Computed values

Crystal & Functional & Remark & BDE at 0 K [eV] \\
\hline
gas-phase dissociation BH2(OMe) → BH2 + OCH3 & r²SCAN-D4//ωB97X-D3(BJ) & not checked against measurements & 5.67 \\
gas-phase dissociation GaMe(NMe2) → GaMe + NMe2 & PBE0-D3(BJ)//ωB97X-D3(BJ) & not checked against measurements & 1.54 \\
gas-phase dissociation HfCl2(NEt2) → HfCl2 + NEt2 & ωB97M-V//ωB97X-D3(BJ) & not checked against measurements & 3.92 \\
the gas-phase dissociation SiMe3(StBu) → SiMe3 + StBu & r²SCAN-D4//ωB97X-D3(BJ) & not checked against measurements & 3.64 \\
gas-phase dissociation TiCp(OH)2 → TiCp(OH) + OH & ωB97M-V//ωB97X-D3(BJ) & not checked against measurements & 4.81 \\
the gas-phase dissociation ZnCpEt → ZnCp + C2H5 & r²SCAN-D4//ωB97X-D3(BJ) & not checked against measurements & 2.59 \\
CFClBrI → CFBrI + Cl (gas phase) & ωB97M-V//ωB97X-D3(BJ) & not checked against measurements & 3.20 \\
the gas-phase dissociation SiH2(NH2)2 → SiH(NH2)2 + H & r²SCAN-D4//ωB97X-D3(BJ) & not checked against measurements & 3.74 \\